When a neutral N interstitial in NaBa4B3N6 (Im-3m) (28-atom cell) is calculated with DFT-HSE06 (remark: doubtful), the calculated maximum gap around the Fermi energy is 2.038 eV.